Computed values

[r²SCAN+U] ZnPdV2O6 in C2/m (remark: the magnetic order is undecided): net magnetic moment μ = 0.20 μB per atom
[DFT-r2SCAN] GaMo3O6 in C2/m: net magnetic moment μ = 0.00 μB per atom
[DFT-r2SCAN] MnZr3N5 in C2/m (remark: the magnetic order is undecided): net magnetic moment μ = 0.08 μB per atom
[r²SCAN+rVV10] TeSeO4 in Cc: net magnetic moment μ = 0.00 μB per atom
[r²SCAN+U] Al2GeO5 in Pnnm: net magnetic moment μ = 0.00 μB per atom
[DFT-r2SCAN] Nd2Zr3N3 in P3m1 (remark: 4f moments left out; the magnetic order is undecided): net magnetic moment μ = 0.05 μB per atom
[r²SCAN+rVV10] ZrSb2 (zirconium diantimonide) in Pnnm: net magnetic moment μ = 0.00 μB per atom
[DFT-r2SCAN] NiScF7 in P21: net magnetic moment μ = 0.00 μB per atom